Computed values

Sc4PS4 in I4/m
functional: DFT-PBEsol
elastic constant C33: 207.2 GPa
elastic constant C44: 42.40 GPa
Poisson's ratio (Hill average): 0.225
longitudinal speed of sound in a polycrystal: 6.866 km/s
transverse speed of sound in a polycrystal: 4.091 km/s
elastic Debye temperature: 504.8 K

MgAgP in F-43m, (110) slab, film thickness 4.3 Å
functional: DFT-PBEsol
surface energy: 0.74 J/m2

Zr2Cu2GeSiP2 in P-4m2, neutral phosphorus on the copper site (P_Cu) (site 2 of 2), supercell size: 32 atoms, reference: pure elements
functional: DFT (r2SCAN)
formation energy: 3.23 eV

ZnMoO4 in P2_1/c, vanadium incorporated on the molybdenum sublattice, site fraction 1/4
functional: MGGAC
net spin moment of the cell: 1 μB
largest spin moment on one atom: 0.279 μB

1T-TiSe2, tin incorporated on the selenium sublattice (Sn_Se), site fraction 1/18
functional: hybrid DFT (HSE06)
remark: doubtful: it includes the strain energy of another functional's geometry
substitution energy: 2.67 eV

W3Pt in Pm-3n
functional: DFT (r2SCAN)
volume: 15.8 Å³/atom

YNi2Cu4 in I4/mmm
functional: HSE12s+SOC
density of states within about 0.2 eV of the Fermi level: 0.323 states/eV per atom

AmOCl in P4/nmm, neutral copper at an interstitial site (Cu_i), supercell size: 24 atoms
functional: DFT-PBEsol
largest shift of a host atom: 0.079 Å

InGa2AlSb4 in I-4, neutral antimony on the aluminum site (Sb_Al), supercell size: 32 atoms, reference: pure elements
functional: optPBE-vdW
remark: doubtful: it includes the strain energy of another functional's geometry
formation energy: 2.01 eV

Mg2Zr3O8 in C2/m, vanadium incorporated on the zirconium sublattice (site 2 of 2), site fraction 1/6
functional: vdW-DF2
net spin moment of the cell: 1 μB
largest spin moment on one atom: 0.887 μB

Mg2PdAu4Zn in P4/mmm, neutral zinc on the magnesium site (Zn_Mg) (next to 8 Au and 4 Zn), supercell size: 32 atoms
functional: r2SCAN+SOC
density of states within about 0.4 eV of the Fermi level: 0.293 states/eV per atom

AgPbI3 in Cmc21, sheet, 1 layer
functional: r2SCAN+D3(BJ)
mean distance to the nearest neighbour: 2.897 Å
height between the outermost atoms: 8.935 Å
lattice constant a: 4.602 Å
lattice constant b: 7.478 Å

PdNiGa in P4/nmm, germanium incorporated on the gallium sublattice (Ge_Ga), site fraction 1/8
functional: BEEF-vdW
substitution energy: -0.09 eV

ZrTiZn4 in F-43m, neutral Zn vacancy, 24-atom cell
functional: DFT-PBEsol
density of states within about 0.4 eV of the Fermi level: 0.740 states/eV per atom
spin polarisation near the Fermi level: -5.41 %
largest spin moment on one atom: 1.189 μB

orthorhombic Bi2SiO5 in Cmc2_1, sulfur incorporated on the oxygen sublattice (S_O) (1-fold site), site fraction 1/20
functional: rev-vdW-DF2
computed widest gap near the Fermi level: 2.508 eV
computed gap between filled and empty levels: 2.508 eV

W4STe7 in Pm, neutral sulfur on the tellurium site (S_Te) (site 5 of 7), supercell size: 24 atoms, reference: pure elements
functional: rVV10
formation energy: -1.27 eV

VPt3Se5Te3 in P3m1, Bi substituting for Pt (site 3 of 3), 1 in 9
functional: r2SCAN+D3(BJ)
density of states within about 0.4 eV of the Fermi level: 0.392 states/eV per atom
spin polarisation near the Fermi level: 40.79 %
net spin moment of the cell: 4.941 μB
largest spin moment on one atom: 1.922 μB

In3GaP2Sb2 in R3m, (11-20) slab, film thickness 4.3 Å
functional: r2SCAN+D3(BJ)-ATM
electron affinity: 3.61 eV

Sr2Ta2O7 in C2/m
functional: DFT-PBEsol
bulk modulus: 89 GPa

Nb5Ga3, (101) film, thickness ≈ 11 Å, Ta substituted for the outermost Nb
functional: HISS
density of states within about 0.2 eV of the Fermi level: 0.586 states/eV per atom

TaMo7Ga4C4 in C2/m, close pair
functional: DFT (r2SCAN)
density of states within about 0.4 eV of the Fermi level: 0.545 states/eV per atom
interaction energy of the pair (negative for attraction): -0.013 eV

Ba4IrCuZn2 in P-6m2, neutral copper vacancy (V_Cu), supercell size: 32 atoms
functional: DFT (r2SCAN)
density of states within about 0.4 eV of the Fermi level: 0.789 states/eV per atom

Fe2Pd6Ag, (001) film, thickness ≈ 8 Å, indices referred to the ordered cell
functional: DFT (r2SCAN)
net magnetic moment: 0.99 μB/atom

CuF3, neutral copper vacancy (V_Cu) in a sheet, supercell size: 32 atoms
functional: rMS-RPBEl
net spin moment of the cell: 11 μB
largest spin moment on one atom: 1.124 μB

CrCoP in Pnma, (010) slab, film thickness 3.5 Å
functional: DFT-PBEsol
surface energy: 2.72 J/m2

Nb3WMo4 in P4/mmm, bismuth incorporated on the tungsten sublattice (Bi_W), site fraction 1/4
functional: r2SCAN+SOC
density of states within about 0.4 eV of the Fermi level: 0.653 states/eV per atom

RaBiO2I in Cmcm, (100) slab, film thickness 12.3 Å
functional: DFT-PBEsol
computed smallest direct gap: 1.465 eV

MoAl4 in I4/m, (101) slab, film thickness 12.4 Å
functional: HISS
work function: 4.21 eV

Hg2SeTe in Pmn2_1, (110) slab, film thickness 12.0 Å
functional: DFT (r2SCAN)
surface energy: 0.20 J/m2

SrCuInS3 in P2_1/m, (010) slab, film thickness 7.8 Å
functional: DFT-PBEsol
surface energy: 0.55 J/m2

VCuAl in P4/nmm, tungsten incorporated on the vanadium sublattice (W_V), site fraction 1/8
functional: DFT-PBEsol
substitution energy: 0.30 eV

Rb3CoH6 in Fm-3m, neutral rubidium self-interstitial (Rb_i), supercell size: 40 atoms
functional: DFT-PBEsol
computed widest gap near the Fermi level: 1.565 eV
computed gap between filled and empty levels: 0.000 eV